Calculated properties

| Compound | System | Theory | Directionally averaged hole effective mass (harmonic mean) [m₀] | Energy difference ΔE with respect to the unstrained lattice [meV atom⁻¹] | Average in-plane stress (tensile positive) [N/m] |
|---|---|---|---|---|---|
| Al2SeS | sheet, +1% biaxial strain in its plane | r2SCAN | 2.610 | 1.888 | 1.066 |